DFT results

Crystal & Symmetry & Case & Method & Result & observed \\
\hline
Be$_{3}$Ti$_{5}$ & #123 & - & DFT (r2SCAN) & bulk modulus B 125 GPa & - \\
(111)-oriented GaIn$_{3}$As$_{4}$ surface & #215 & - & r2SCAN+rVV10 & surface energy γ 0.58 J m⁻² & - \\
ZnN$_{6}$ & #5 & - & r2SCAN+rVV10 & ΔE$_{f}$ 0.35 eV/atom & ZnN6 (phase not stated): formation enthalpy 52 kcal/mol, or 0.322 eV/atom (298.15 K) \\
($\bar{1}$11)-oriented SnTi$_{4}$O$_{10}$ surface & #2 & - & DFT (r2SCAN) & surface energy γ 0.72 J m⁻² & - \\
ZnHf$_{3}$N & #63 & - & r2SCAN+rVV10 & shear modulus 106 GPa; modulus of elasticity 262 GPa & - \\
Cu$_{2}$AgPS$_{4}$ & #31 & - & DFT (r2SCAN) & ε$_{inf}$ 7.81; lowest Γ-point optical vibrational wavenumber 38 cm-1; maximum zone-center phonon frequency with LO-TO splitting 518 cm-1; mean infrared-active phonon frequency 129 cm-1 & - \\
Ta$_{2}$Sr$_{2}$O$_{7}$ & #227 & temperature: 300, mass of: Sr, mass: 40.1 & Boltzmann equation in the hybrid HSE06, with Sr's mass set to 40.1 & proportion of lattice thermal conductivity due to interband phonon tunnelling at 300 K (Boltzmann transport, HSE06, modified mass for one element) 14.66 %; 4ph share of the total scattering rate of heat-carrying phonons at 300 K (HSE06 phonon BTE, mass substitution on one element) 16.0 %; MFP above which phonons carry half of the heat at 300 K (HSE06 Boltzmann transport, mass of one element altered) 11.0 nm; κ$_{lat}$(300 K) along the a axis from the BTE with HSE06 force constants and mass substitution on one element 4.64 W/m·K; κ$_{L}$ along b at 300 K (BTE, HSE06, one element's mass modified) 4.64 W/m·K; κ$_{ph}$ parallel to c at 300 K from the Peierls–Boltzmann equation at the HSE06 level, with one element assigned a different mass 4.64 W/m·K & - \\
BaCu3O4 & Pm-3n & - & r2SCAN+U & bulk modulus B 134 GPa & - \\
(010)-oriented Pb$_{2}$CaO$_{3}$ surface & #62 & - & r2SCAN+rVV10 & surface energy γ 0.18 J m⁻² & - \\
Sc$_{3}$SbSe$_{2}$ & #15 & - & Meep, on r2SCAN & extinction ratio of the wire grid at 365 nm 19.9 dB; WGP transmission T (λ = 365 nm) 67 % & - \\
Os$_{7}$Sc$_{4}$Ge$_{6}$ & #229 & - & DFT (PBEsol) & magnetic moment per atom 0.00 μ_B/atom & - \\
Pt$_{2}$KSe$_{3}$ & #166 & - & hybrid DFT (HSE06) & calculated min. direct gap 1.62 eV; calculated fundamental gap including spin–orbit effects 1.50 eV & - \\